DFT results

With r2SCAN+rVV10, we obtain for Te₄SO₄ (P1̄, No. 2) (spin polarisation off) a volume per atom of 21.9 Å³/atom. With DFT (r2SCAN), we obtain for Ba₂WPN₅ (P1̄, No. 2) a volume per atom of 18.2 Å³/atom. Calculations on Sr4ZnO5 (Pmc21) (no spin) with DFT (r2SCAN) yield a volume per atom of 15.7 Å³/atom. With DFT (r2SCAN), we obtain for diniobium nitride (Pnnm, No. 58) a volume per atom of 13.5 Å³/atom. Calculations on CrP₂N₅ (C2/m, No. 12) with r2SCAN+rVV10 yield a volume per atom of 12.1 Å³/atom. With r2SCAN+rVV10, we obtain for Bi2S5 (C2) a volume per atom of 26.8 Å³/atom. With DFT (r2SCAN), we obtain for Sr₂InAlO₅ (Ima2, No. 46) a volume per atom of 14.2 Å³/atom. With DFT (r2SCAN), we obtain for Ca₃SnO₄ (R3m, No. 160) a volume per atom of 14.6 Å³/atom. With DFT (r2SCAN), we obtain for Li₇O₂ (P3̄m1, No. 164) a volume per atom of 11.8 Å³/atom. Calculations on Zr(HPO4)F2 (P-1) with r2SCAN+rVV10 yield a volume per atom of 11.6 Å³/atom. Calculations on NaRu(OH)₆ (R3̄, No. 148) with r2SCAN+rVV10 yield a volume per atom of 8.6 Å³/atom. Calculations on HfRu₅Cu₂ (P3, No. 143) (spin polarisation off) with DFT (r2SCAN) yield a volume per atom of 14.2 Å³/atom. Calculations on LaCu6Ta4Tc4O24 (P23) with r2SCAN+U yield a volume per atom of 11.1 Å³/atom. With DFT (r2SCAN), we obtain for Fe₂Pd₃Zn (Cmmm, No. 65) a volume per atom of 13.9 Å³/atom. Calculations on Ba₂HfIrO₆ (Cmmm, No. 65) with DFT (r2SCAN) yield a volume per atom of 14.0 Å³/atom. Calculations on CuZr2N3 (Immm) with DFT (r2SCAN) yield a volume per atom of 12.1 Å³/atom. With PBE0, we obtain for Be₁₅Al₄O₂₁ (Cm, No. 8) a volume per atom of 7.4 Å³/atom. With DFT (r2SCAN), we obtain for ScTa₂CoOs₄B₂ (P4/mbm, No. 127) a volume per atom of 13.1 Å³/atom. Calculations on AgAsSe₃ (P2₁, No. 4) with r2SCAN+rVV10 yield a volume per atom of 27.2 Å³/atom. With DFT (r2SCAN), we obtain for Bi2InOsO7 (Amm2) a volume per atom of 13.5 Å³/atom. With DFT (r2SCAN), we obtain for BaWCu2 (P-3m1) a volume per atom of 24.1 Å³/atom. Calculations on V3In2Sn5 (Pmc21) (no spin) with DFT (r2SCAN) yield a volume per atom of 21.2 Å³/atom. Calculations on GeSb4Se4 (P-3m1) with r2SCAN+D4 yield a volume per atom of 27.5 Å³/atom. Calculations on Li₃Sc₅W₁₂Si₁₆ (P1, No. 1) with DFT (PBEsol) yield a volume per atom of 15.1 Å³/atom.